r²SCAN gives a (010) slab of ZrTiPd [Amm2, orthorhombic] a work function φ of 3.87 eV. r2SCAN+rVV10 gives the (100) surface of HfSb2 [P4/nmm] a work function φ of 4.90 eV. r²SCAN predicts that the (110) surface of Hf2TcAl [Fm-3m] has a work function φ of 4.39 eV. r²SCAN gives a (0001) slab of Hf5N4 [R-3m, rhombohedral] a work function φ of 4.57 eV. r²SCAN gives a (10-10) slab of Ho3N2Se [P63/mmc, hexagonal] a work function φ of 2.39 eV. r²SCAN gives a (010) slab of MgAg3Al [P21/c, monoclinic] a work function φ of 4.11 eV. r²SCAN predicts that the (13-2) surface of V5C2 [P-1] has a work function φ of 4.01 eV. r²SCAN gives a (101) slab of Zr2NbC [C2/m, monoclinic] a work function φ of 3.48 eV. r²SCAN predicts that a (10-10) slab of La3Pd2In3 [P-62m, hexagonal] has a work function φ of 3.44 eV. GGA-PBEsol predicts that a (111) slab of V3Zn [Pm-3n, cubic] has a work function φ of 4.06 eV. r²SCAN predicts that the (130) surface of RuBe4 [Cmcm] has a work function φ of 4.74 eV. r²SCAN gives a (10-10) slab of Ta2GaC MAX phase [P63/mmc, hexagonal] a work function φ of 3.99 eV. r2SCAN+rVV10 gives a (010) slab of Ba8CuIn2 [C2/m, monoclinic] a work function φ of 2.66 eV. r²SCAN predicts that a (310) slab of Tm3PbC [Pm-3m, cubic] has a work function φ of 3.19 eV. r²SCAN predicts that a (110) slab of ScFeCo2 [Fm-3m, cubic] has a work function φ of 4.26 eV. r²SCAN predicts that a (01-12) slab of Cu5Ge [R32, rhombohedral] has a work function φ of 4.63 eV. r²SCAN predicts that a (014) slab of Ti4Ge3Si [P21/m, monoclinic] has a work function φ of 4.37 eV. r²SCAN predicts that the (011) surface of La5Bi4Se [Immm] has a work function φ of 3.12 eV. r²SCAN predicts that a (013) slab of CoPd2 [Immm, orthorhombic] has a work function φ of 4.82 eV. r²SCAN gives the (101) surface of Mg2Ni2Ga [C2/c] (no spin) a work function φ of 4.20 eV. r²SCAN gives a (001) slab of PbZr2O2 [I4/mmm, tetragonal] a work function φ of 5.14 eV. r²SCAN gives a (211) slab of Zr5Al3 [I4/mcm, tetragonal] a work function φ of 3.41 eV. As measured, Zr5Al3 (phase not stated) has a work function of 3 eV (1550 K, approximate). r²SCAN predicts that the (104) surface of Sc4Pd3Cu [P4/mmm] has a work function φ of 3.56 eV. r²SCAN gives a (110) slab of NdZnGa3 [I-4m2, tetragonal] a work function φ of 3.96 eV.